HSE06 + Boltzmann transport with a constant relaxation time run on orthorhombic GePt, r²SCAN geometry, b < a < c setting (remark: the same calculation in r2SCAN missed its lab check on Hall coefficients for a constant mean free path; the mean Hall coefficient's sign depends on the scattering that is assumed) finished: ordinary R_H (B ∥ a, B → 0, 295 K) = 1.20 ×10⁻¹⁰ m³/C, normal Hall coefficient at 295 K (low field along b, negative for n-type conduction) = -3.11 ×10⁻¹⁰ m³/C, normal Hall coefficient at 295 K in a weak magnetic field parallel to c (negative for n-type conduction) = 2.49 ×10⁻¹⁰ m³/C, ordinary R_H at 295 K (low-field limit, directional average, negative if electron-like) = 0.193 ×10⁻¹⁰ m³/C
PBEsol + Boltzmann transport with a constant mean free path run on Te3Y (space group Cmcm, no. 63), structure optimized with r2SCAN, axes chosen so that b > c > a (remark: the same calculation in r2SCAN missed its lab check; without dispersion, so weakly bound layers or chains may lie too far apart; so anisotropic that a polycrystal's value can lie far from the mean; numerically unsure, as it hardly conducts in one direction) finished: ordinary R_H (B ∥ a, B → 0, 295 K) = 0.695 ×10⁻¹⁰ m³/C, normal Hall coefficient at 295 K (low field along b, negative for n-type conduction) = 0.055 ×10⁻¹⁰ m³/C, normal Hall coefficient at 295 K in a weak magnetic field parallel to c (negative for n-type conduction) = -9.88 ×10⁻¹⁰ m³/C, ordinary R_H at 295 K (low-field limit, directional average, negative if electron-like) = -3.04 ×10⁻¹⁰ m³/C
PBEsol + Boltzmann transport with a constant mean free path run on CLu3Sn (space group Pm-3m, no. 221), r2SCAN-optimized geometry (remark: the same calculation in r2SCAN missed its lab check) finished: ordinary Hall effect (OHE) coefficient at 295 K (weak field, negative for electrons) = -6.79 ×10⁻¹⁰ m³/C
LAK + Boltzmann transport with a constant mean free path run on L12 Cu3Pd (space group Pm-3m, no. 221), r2SCAN-optimized geometry (remark: the same calculation in r2SCAN missed its lab check) finished: ordinary Hall effect (OHE) coefficient at 295 K (weak field, negative for electrons) = -0.554 ×10⁻¹⁰ m³/C
HSE06 + Boltzmann transport with a constant mean free path run on LaNiGa2 (space group Cmmm), r2SCAN structure, axes a < c < b (remark: the same calculation in r2SCAN missed its lab check; so anisotropic that a polycrystal's value can lie far from the mean) finished: ordinary R_H (B ∥ a, B → 0, 295 K) = 1.46 ×10⁻¹⁰ m³/C, normal Hall coefficient at 295 K (low field along b, negative for n-type conduction) = -0.086 ×10⁻¹⁰ m³/C, normal Hall coefficient at 295 K in a weak magnetic field parallel to c (negative for n-type conduction) = 1.29 ×10⁻¹⁰ m³/C, ordinary R_H at 295 K (low-field limit, directional average, negative if electron-like) = 0.888 ×10⁻¹⁰ m³/C
r2SCAN + Boltzmann transport with a constant relaxation time run on Rh3W (space group P63/mmc, no. 194), r2SCAN-optimized geometry (remark: this method missed its lab check on Hall coefficients for a constant mean free path) finished: ordinary R_H (B ∥ a, B → 0, 295 K) = 3.58 ×10⁻¹⁰ m³/C, normal Hall coefficient at 295 K in a weak magnetic field parallel to c (negative for n-type conduction) = 8.93 ×10⁻¹⁰ m³/C, ordinary R_H at 295 K (low-field limit, directional average, negative if electron-like) = 5.37 ×10⁻¹⁰ m³/C
PBEsol + Boltzmann transport with a constant mean free path run on YPdTl (space group P-62m), r2SCAN structure (remark: the same calculation in r2SCAN missed its lab check; a component's sign depends on the scattering that is assumed; so anisotropic that a polycrystal's value can lie far from the mean) finished: ordinary R_H (B ∥ a, B → 0, 295 K) = 0.743 ×10⁻¹⁰ m³/C, normal Hall coefficient at 295 K in a weak magnetic field parallel to c (negative for n-type conduction) = 2.78 ×10⁻¹⁰ m³/C, ordinary R_H at 295 K (low-field limit, directional average, negative if electron-like) = 1.42 ×10⁻¹⁰ m³/C
LAK + Boltzmann transport with a constant mean free path run on Se3Ta (space group P21/m, no. 11), r²SCAN geometry, b < a < c setting (remark: the same calculation in r2SCAN missed its lab check; without dispersion, so weakly bound layers or chains may lie too far apart; its Fermi surface is small, so slight doping could change this greatly; the mean Hall coefficient's sign depends on the scattering that is assumed; so anisotropic that a polycrystal's value can lie far from the mean) finished: ordinary R_H at 295 K (low-field limit, directional average, negative if electron-like) = 79.4 ×10⁻¹⁰ m³/C